Simulation summary

amorphous HfO2 with 6.7 OH per nm², reaction [C4H10N]* + HfCp(NMe2)3 → NMe2* + [C4H10N]Hf(C5H5)(NMe2)2 (HfCp(NMe2)3 = (cyclopentadienyl)tris(dimethylamido)hafnium) at a full inhibitor layer of butylamine (bound by BuNH2 + OH* → C4H10N* + H2O; 4.2 per nm²), less one molecule per cell,, 1.19 nm² cell; rev-vdW-DF2//r²SCAN+rVV10 (remark: not checked against measurements; one patch of a glass that a learned potential made); reaction energy (from the separated reactants to the separated products) 0.27 eV
CO2 adsorbed on the Ir(111) surface precovered with 13.6 × 10^14 F atoms/cm², simulation cell of 1.03 nm² in the surface plane; optB88-vdW//rev-vdW-DF2 (remark: the same calculation in rev-vdW-DF2 missed its lab check on clean surfaces; it binds differently on the clean surface); change in adsorption energy from the clean surface (positive if weaker) -0.61 eV
initially bare wurtzite ZnO(10-10), after adsorbing 3.0 HCl per nm², 1.34 nm² cell; r²SCAN+rVV10 (remark: from a provisional projection); mean Cl-Zn ICOHP (added Cl bonded to 2 Zn) -1.57 eV; mean Cl-Zn bond order ICOBI (added Cl bonded to 2 Zn) 0.25
N on O's site in amorphous InGaZnO4 of low density (5.24 g/cm³), charge 0, with N bonded to Zn at 1.96 Å, Ga at 1.96 Å, In at 2.19 Å; r²SCAN (remark: a learned potential made the glass); Bader charge of that N -1.14 e